Calculated properties

[r2SCAN+rVV10] fluorinated α-Al2O3(0001), with 15.3 bridging F per nm², after adsorbing 5.8 HF per nm², 1.37 nm² cell (remark: a rebuilt layer, which a real surface needn't reach; from a provisional projection): back-bond strength as mean ICOHP before modification, O–Al bonds that stay intact at surface O bonding to 1 added H = -4.53 eV, ICOHP_avg,after of retained O–Al back bonds for surface O coordinated by 1 added H = -4.74 eV
[r2SCAN+rVV10] initially bare AlN(10-10), after adsorbing 9.7 HCl per nm², 0.93 nm² cell (remark: a rebuilt layer, which a real surface needn't reach; from a provisional projection): back-bond strength as mean ICOHP before modification, N–Al bonds that stay intact at surface N bonding to 1 added H = -6.42 eV, ICOHP_avg,after of retained N–Al back bonds for surface N coordinated by 1 added H = -5.47 eV
[r2SCAN+rVV10] Al(100) slab, initially bare, with F surface coverage of 12.6 atoms per square nanometre, 1.27 nm² cell (remark: a rebuilt layer, which a real surface needn't reach; from a provisional projection): initial (pre-modification) average ICOHP of the surviving Al–Al back bonds of a lifted surface Al that gains 6 F from the added atoms = -2.58 eV, average back-bond ICOHP after modification (intact bonds to Al only, lifted surface Al coordinated to 6 added F) = -0.73 eV
[r2SCAN+rVV10] RuAl(110) + 12.0 I/nm² (adsorbed on the bare surface), 1.00 nm² cell (remark: a rebuilt layer, which a real surface needn't reach; from a provisional projection; r2SCAN+rVV10's magnetism here may be an artefact): back-bond strength as mean ICOHP before modification, Ru–Al bonds that stay intact at surface Ru bonding to 1 added I = -1.80 eV, ICOHP_avg,after of retained Ru–Al back bonds for surface Ru coordinated by 1 added I = -1.77 eV